Within PBEsol, S on the Se site (S$_\text{Se}$) in tetragonal Sc$_5$CSe$_4$ in No. 87 (1 in 12) is found to have a D(E) averaged from about 0.4 eV below to about 0.4 eV above E$_F$ of 0.455 states/eV per atom.
Within AM05, the neutral Zr vacancy (V$_\text{Zr}$) (12-fold site) in monoclinic Zr$_3$Ni$_2$Si$_4$ in No. 12 (27-atom cell) is found to have a D(E) averaged from about 0.4 eV below to about 0.4 eV above E$_F$ of 0.503 states/eV per atom.
Sn on the Ti site (Sn$_\text{Ti}$) (next to 6 N) in trigonal TiMoCN in No. 164 (1 in 8) was studied in HISS+SOC (remark: doubtful: the cells may be in different spin or electronic states, so their differences needn't come from the stated change), where its D(E) averaged from about 0.4 eV below to about 0.4 eV above E$_F$ equals 0.280 states/eV per atom.
Within HSE06, Lu on the Sc site (Lu$_\text{Sc}$) in rhombohedral Sc$_3$O in No. 167 (1 in 24) is found to have a D(E) averaged from about 0.4 eV below to about 0.4 eV above E$_F$ of 0.743 states/eV per atom.
YScRhNi in F-43m was studied in HSE06, where its D(E) averaged from about 0.4 eV below to about 0.4 eV above E$_F$ equals 0.491 states/eV per atom.
Within optB88-vdW, a neutral Ta-on-Pt antisite (site 4 of 4) in Ta2Pt9In in P4/mmm (24-atom cell) is found to have a D(E) averaged from about 0.4 eV below to about 0.4 eV above E$_F$ of 0.518 states/eV per atom.
triclinic Sc$_2$Mo$_2$C$_3$ in No. 2 was studied in r2SCAN+D3(BJ), where its D(E) averaged from about 0.4 eV below to about 0.4 eV above E$_F$ equals 0.365 states/eV per atom.
Within HSE06+D3(BJ), V2WMoS8 in P3m1 is found to have a D(E) averaged from about 0.4 eV below to about 0.4 eV above E$_F$ of 0.059 states/eV per atom, a spin polarization around the Fermi energy of -7.27 % and a largest single-site spin moment (m$_{max}$) of 1.081 μ_B.
Within r2SCAN+rVV10, tetragonal WMo$_2$Cr in No. 123 is found to have a D(E) averaged from about 0.4 eV below to about 0.4 eV above E$_F$ of 0.620 states/eV per atom.
Cu on the Ag site (Cu$_\text{Ag}$) in tetragonal Ti$_2$Ag in No. 139 (1 in 9) was studied in PBEsol, where its D(E) averaged from about 0.4 eV below to about 0.4 eV above E$_F$ equals 0.817 states/eV per atom.
Within HSE06+D3(BJ), 6R-tantalum(IV) sulfide in No. 160 is found to have a D(E) averaged from about 0.4 eV below to about 0.4 eV above E$_F$ of 0.405 states/eV per atom.
Neutral Au on the Sn site (Au$_\text{Sn}$) (site 1 of 3) in tetragonal Ba$_2$Au$_3$Sn$_4$As in No. 115 (30-atom cell) was studied in r2SCAN+SOC, where its D(E) averaged from about 0.4 eV below to about 0.4 eV above E$_F$ equals 0.416 states/eV per atom.
Within OFR2, trigonal Pt$_5$S$_2$Se$_3$Te$_5$ in No. 156 is found to have a D(E) averaged from about 0.4 eV below to about 0.4 eV above E$_F$ of 0.331 states/eV per atom.
Within HSE06, Pb on the In site (Pb$_\text{In}$) (next to 6 Cu and 6 In) in monoclinic CuIn in No. 12 (1 in 15) is found to have a D(E) averaged from about 0.4 eV below to about 0.4 eV above E$_F$ of 0.225 states/eV per atom.
Within r2SCAN+SOC, Sc8SiAs3Te4 in R-3m is found to have a D(E) averaged from about 0.4 eV below to about 0.4 eV above E$_F$ of 0.402 states/eV per atom.
Au on the Cu site (Au$_\text{Cu}$) in hexagonal RuCo$_5$Cu$_2$ in No. 187 (25% Au) was studied in r²SCAN, where its D(E) averaged from about 0.4 eV below to about 0.4 eV above E$_F$ equals 0.824 states/eV per atom, its spin polarization around the Fermi energy equals -48.82 %, its total spin magnetic moment of the cell equals 19.96 μ_B and its largest single-site spin moment (m$_{max}$) equals 1.952 μ_B.
trigonal Sr$_3$HfRu$_2$O$_9$ in No. 164 was studied in PBEsol, where its D(E) averaged from about 0.4 eV below to about 0.4 eV above E$_F$ equals 0.337 states/eV per atom, its spin polarization around the Fermi energy equals 13.92 % and its largest single-site spin moment (m$_{max}$) equals 1.357 μ_B.
monoclinic HfTiSe$_3$Te in No. 6 was studied in vdW-DF3-opt2, where its D(E) averaged from about 0.4 eV below to about 0.4 eV above E$_F$ equals 0.328 states/eV per atom.
Within r²SCAN, neutral Ga on the Sc site (Ga$_\text{Sc}$) (13-fold site) in hexagonal Sc$_6$NiGa$_2$ in No. 189 (27-atom cell) is found to have a D(E) averaged from about 0.4 eV below to about 0.4 eV above E$_F$ of 0.755 states/eV per atom, a spin polarization around the Fermi energy of 31.09 % and a largest single-site spin moment (m$_{max}$) of 0.404 μ_B.
Within PBEsol, Co on the Al site (Co$_\text{Al}$) in monoclinic Ti$_3$AlC in No. 12 (1 in 7) is found to have a D(E) averaged from about 0.4 eV below to about 0.4 eV above E$_F$ of 0.645 states/eV per atom, a spin polarization around the Fermi energy of 0.62 %, a total spin magnetic moment of the cell of 0.998 μ_B and a largest single-site spin moment (m$_{max}$) of 1.177 μ_B.
P substituting for Se (site 3 of 4) in TiMo3Se8 in Pmm2 (1 in 16) was studied in rMS-RPBEl, where its D(E) averaged from about 0.4 eV below to about 0.4 eV above E$_F$ equals 0.445 states/eV per atom.
Within HISS, Sc2Rh4InAl in P4/mmm is found to have a D(E) averaged from about 0.4 eV below to about 0.4 eV above E$_F$ of 0.149 states/eV per atom.
Within PBEsol, orthorhombic Cu$_4$ZnCdAl$_2$Te$_8$ in No. 38 is found to have a D(E) averaged from about 0.4 eV below to about 0.4 eV above E$_F$ of 0.450 states/eV per atom and a mixing energy relative to Cu$_2$ZnAlTe$_4$ and Cu$_2$CdAlTe$_4$ in the I$\bar{4}$2m structure of 2.004 meV per atom.
Within HSE06, In on the Zn site (In$_\text{Zn}$) in cubic ZrTiZn$_4$ in No. 216 (1 in 16) is found to have a D(E) averaged from about 0.4 eV below to about 0.4 eV above E$_F$ of 0.312 states/eV per atom, a spin polarization around the Fermi energy of -2.99 %, a total spin magnetic moment of the cell of 10.72 μ_B and a largest single-site spin moment (m$_{max}$) of 1.614 μ_B.
Within PBEsol, Zn on the Au site (Zn$_\text{Au}$) in tetragonal Pd$_2$AuIn in No. 123 (1 in 8) is found to have a D(E) averaged from about 0.4 eV below to about 0.4 eV above E$_F$ of 0.220 states/eV per atom.
Ta on the Ti site (Ta$_\text{Ti}$) in tetragonal TiAu in No. 123 (1 in 16) was studied in PBEsol, where its D(E) averaged from about 0.4 eV below to about 0.4 eV above E$_F$ equals 1.149 states/eV per atom.
Within HSEsol, Ta3Mo3Al2C4 in P-3m1 is found to have a D(E) averaged from about 0.4 eV below to about 0.4 eV above E$_F$ of 0.365 states/eV per atom.
hexagonal BaAgBi in No. 187 was studied in OFR2 (remark: doubtful), where its D(E) averaged from about 0.4 eV below to about 0.4 eV above E$_F$ equals 0.212 states/eV per atom.
Within HSE06, orthorhombic Sr$_2$AgCu$_3$P$_4$ in No. 21 is found to have a D(E) averaged from about 0.4 eV below to about 0.4 eV above E$_F$ of 0.262 states/eV per atom.
A neutral In-on-Hf antisite (6-fold site) in Hf4InN3 in P63/mmc (48-atom cell) was studied in OFR2, where its D(E) averaged from about 0.4 eV below to about 0.4 eV above E$_F$ equals 0.234 states/eV per atom.
Pt on the Au site (Pt$_\text{Au}$) (next to 2 Au and 10 Cu) in orthorhombic Au$_3$Cu$_{13}$ in No. 38 (1 in 6) was studied in LDA, where its D(E) averaged from about 0.4 eV below to about 0.4 eV above E$_F$ equals 0.279 states/eV per atom.
Within PBEsol, Sb on the Se site (Sb$_\text{Se}$) (6-fold site) in rhombohedral Ge$_2$Se$_3$ in No. 166 (1 in 21) is found to have a D(E) averaged from about 0.4 eV below to about 0.4 eV above E$_F$ of 0.421 states/eV per atom.